First-principles data

Compound; Symmetry; Theory; Remark; V/N [Å³ per atom]
GeSiCSn; Pmm2; MACE-MPA-0 (machine-learned potential); doubtful: it relaxed to a cell whose proportions differ from the given one's by over 8%; 18.1